formula; space group; method; electron density of states mass [m_e]; effective density of conduction states at 300 K [per cm³]; distance to the next conduction band of its spin [eV]; hole density of states mass [m_e]; effective density of valence states at 300 K [per cm³]; distance to the next valence band of its spin [eV]
RbNa2PbF8; #10; r²SCAN; 14; 1.4e+21; 1.65; 21; 2.4e+21; 0.14